formula	case	functional	remark	result
SiO2 (amorphous, free surface OH: 1.4 nm⁻²)	etch step (*O)3SiF + H2O(g) → (*O)2SiF(OH) + *OH (H2O breaking the Si-O back bond), fourfold-coordinated Si, initially 1.58 Å from F and 1.63/1.63/1.65 Å from its O neighbors, 1.65 Å bond dissociates, 1.45 nm² simulation cell	r2SCAN+rVV10	one patch of a glass that a learned potential made; one site of one small amorphous model; the surface is metastable, as it has a lower form	new Si-O bond length in the product 1.62 Å; new O-H bond length in the product 0.96 Å
amorphous In-Zn oxide (In:Zn = 5:1)	O atom (neighbours Zn at 2.02 Å (which has 4 O), In at 2.09 Å (6 O), In at 2.21 Å (6 O), In at 2.29 Å (6 O)), defect-free, quenched sample 6	r2SCAN ΔSCF	not checked against measurements; a learned potential made the glass	ΔBE(O 1s) relative to the O mean in the defect-free film -0.44 eV